DFT results

compound, space group, system, theory, remark, result
MgZnS2, P-4m2, "Sb substituting for S, 1 in 16", HSE06, -, calculated E_gap (HOMO-LUMO) 1.242 eV; total spin moment per cell 1 μ_B; maximum local spin moment 0.313 μ_B
In8PAs3Sb4, Cm, "Te_Sb center (site 2 of 4), 1 in 12", HSE06, -, calculated E_gap (HOMO-LUMO) 0.000 eV
LiNbO2, P63/mmc, "Pd substituting for Nb, 1 in 8", HSE06, "doubtful: the k-points may have missed a band edge, or a crossing of bands", calculated E_gap (HOMO-LUMO) 0.173 eV
Cu2In2S3Te, C2, "Hg_Cu center, 1 in 8", r²SCAN+D4+SOC, -, calculated E_gap (HOMO-LUMO) 0.000 eV